First-principles data

[PBEsol on r2SCAN geometries] hexagonal niobium diboride [P6/mmm], palladium-on-boron substitution (Pd(B)) (remark: not checked against measurements): solution energy of Pd relative to bulk Pd and bulk B = 2.35 eV